Calculated properties

* lead zirconium oxide (P4mm, tetragonal): rVV10 conduction-band effective mass 0.33 mₑ
* K2TaSbO6 (P4/mmm, tetragonal): PBEsol conduction-band effective mass 0.23 mₑ